DFT results

* ZnB4N4 (#164): r²SCAN theoretical density 2.88 g/cm3, energy relative to the most stable decomposition products 33 meV atom⁻¹, cohesive energy (E_coh) 6.24 eV per atom, total DOS at the Fermi energy 0.04 per eV per atom
* La4AsN3 (#59): r²SCAN theoretical density 6.41 g/cm3, cohesive energy (E_coh) 5.64 eV per atom, total DOS at the Fermi energy 0.023 per eV per atom